At the HSE level, the zirconium titanium hafnium sulfide Zr₂TiHfS₈ in P3̄m1, no. 164 shows a calculated electronic band gap of 1.20 eV.

According to r²SCAN+D4, CS₂ in Cmce, no. 64 (under 4 GPa) has a calculated electronic band gap of 2.38 eV.

According to HSE, VSc₂AsO₈ in I4̄, no. 82 (under uniaxial strain of -1% in the [001] direction) has a calculated electronic band gap of 4.27 eV.

At the MS2 level, CuMnO2 in P-1 (+1% uniaxial strain along [100]) shows a calculated electronic band gap of 1.05 eV.

When Xe (solid, Fm-3m) at ambient pressure is measured, the band gap is 9.32 eV (4.2 K, exciton absorption series limit). At the HSE06+D3 level, Xe in P6₃/mmc, no. 194 (under 3 GPa) shows a calculated electronic band gap of 7.61 eV.

According to MN12-SX, HfV2SiC4 in P3m1 has a calculated electronic band gap of 0.00 eV.

At the HSE06+D3 level, C₆H₆BFO₂ in P2₁/c, no. 14 ((010) biaxial strain, ε = -1%) shows a calculated electronic band gap of 4.94 eV.

According to r²SCAN, the manganese gallium germanide MnGaGe in P4/nmm, no. 129 (antiferromagnetic order between adjacent (100) planes) has a calculated electronic band gap of 0.00 eV.

Measurements on As2S3 (P21/c) find a band gap of 2.5 eV (monoclinic). According to evGW0@r²SCAN, orpiment (As2S3) in P21/c has a calculated electronic band gap of 2.90 eV.

At the HSE level, CdPb₄S₃Se₂ in I4/mmm, no. 139 (under uniaxial strain of +1.2% in the [001] direction) shows a calculated electronic band gap of 0.85 eV.

According to PBEsol0, the lithium silver fluoride Li₂AgF₃ in P3̄m1, no. 164 has a calculated electronic band gap of 4.65 eV.

According to HSE, Cd8Mg2SeSTe8 in P1 (at 6 GPa) has a calculated electronic band gap of 2.05 eV.

At the DFT-LDA level, the barium zirconium titanium oxide Ba₃ZrTi₂O₉ in Pmm2, no. 25 ((010) biaxial strain, ε = +3%) shows a calculated electronic band gap of 2.02 eV.

According to r²SCAN, NbRbCsCl₄Br₂ in I4̄m2, no. 119 has a calculated electronic band gap of 0.00 eV.

At the HSE level, the strontium rhodium copper antimonide Sr₂Rh₄CuSb₃ in P4̄m2, no. 115 shows a calculated electronic band gap of 0.00 eV.

According to RS-DDH, C₇H₁₁NO₅ in P1̄, no. 2 (under uniaxial strain of -2% in the [010] direction) has a calculated electronic band gap of 5.51 eV.